Calculated properties

crystal & case & functional & remark & thermodynamic energy threshold E$_{thr}$ at 0 K [eV] \\
\hline
gas-phase dissociative ionization e⁻ + S(OtBu)2 → S(OtBu) + OtBu⁺ (rearranged) + 2 e⁻ & - & r2SCAN-D4//ωB97X-D3(BJ) & not checked against measurements & 8.51 \\
the gas-phase dissociative ionization e⁻ + Hf(MeCp)(NMe2) → Hf(MeCp) + NMe2⁺ (rearranged) + 2 e⁻ & - & B2GP-PLYP-D3(BJ)//ωB97X-D3(BJ) & not checked against measurements; a ground state's spin is unsure; spin-contaminated & 9.71 \\
gas-phase ion-pair formation e⁻ + TiH(iPr)3 → Ti(iPr)3⁺ (rearranged) + H⁻ + e⁻ & - & PBE0-D3(BJ)//ωB97X-D3(BJ) & not checked against measurements & 7.28 \\
the gas-phase ion-pair formation e⁻ + BH(iPr)2 → BH(iPr)⁺ (rearranged) + iPr⁻ + e⁻ & - & CCSD(T)//ωB97X-D3(BJ) & not checked against measurements & 11.07 \\
gas-phase dissociative ionization e⁻ + ScPhCl2 → ScPhCl + Cl⁺ + 2 e⁻ & - & PBE0-D3(BJ)//ωB97X-D3(BJ) & not checked against measurements & 18.19 \\
gas-phase dissociative electron attachment e⁻ + MnCp(CO)(N2) → MnCp(CO)⁻ + N2 & - & PBE0-D3(BJ)//ωB97X-D3(BJ) & not checked against measurements; a ground state's spin is unsure & -0.37 \\
the gas-phase ion-pair formation e⁻ + YCl2(NMe2) → YCl2⁻ + NMe2⁺ (rearranged) + e⁻ & - & ωB97M-V//ωB97X-D3(BJ) & not checked against measurements & 7.97 \\
gas-phase ion-pair formation e⁻ + Ni(Me-amd)2 → Ni(Me-amd)⁺ + Me-amd⁻ + e⁻ & Me-amd: N,N'-dimethylacetamidinato & r2SCAN-D4//ωB97X-D3(BJ) & not checked against measurements & 8.36 \\
gas-phase dissociative electron attachment e⁻ + SeMe(OtBu) → SeMe⁻ + OtBu & - & CCSD(T)//ωB97X-D3(BJ) & not checked against measurements & 0.67 \\
the gas-phase dissociative ionization e⁻ + Co(acac)(CO) → Co(CO) + acac⁺ (rearranged) + 2 e⁻ & acac: acetylacetonato & ωB97M-V//ωB97X-D3(BJ) & not checked against measurements; spin-contaminated & 12.79 \\
e⁻ + Pd(OH)(Me-amd) → Me-amd⁻ + Pd(OH) DEA reaction of the free molecule & Me-amd: N,N'-dimethylacetamidinato & r2SCAN-D4//ωB97X-D3(BJ) & not checked against measurements & 1.39 \\
gas-phase DEA of WOCl$_4$·py with loss of a neutral oxygen atom to give [WCl$_4$·py]⁻ & py: pyridine & PBE0-D3(BJ)//ωB97X-D3(BJ) & not checked against measurements & 3.62 \\